Computed values

Crystal & Symmetry & Theory & Largest atomic magnetic moment [μ_B] & net magnetization [T] & Energy by which FM order is favored over the best competing order [meV per magnetic atom] \\
\hline
Li2CoSiO4 & I-42m & r²SCAN+U & 2.51 & 0.00 & -4 \\